{"formula": "gallium monoarsenide (GaAs)", "sg": "F-43m", "case": "in tension along [210], other stresses relaxed", "xc": "r2SCAN meta-GGA", "transverse strain ε_⊥ orthogonal to [001] and the load under an applied tensile strain of 30% [%]": 0.4}